Calculations on Li2ZnThTe4 (space group P2/m) with DFT-PBEsol (remark: without LO-TO splitting) yield a highest optical phonon frequency at Γ of 288 cm⁻¹.
Calculations on chalcopyrite zinc tin arsenide (under biaxial strain of +0.5% in the (001) plane) with PET-MAD-S 1.6 (machine-learned potential) (remark: without LO-TO splitting) yield a highest optical phonon frequency at Γ of 234 cm⁻¹.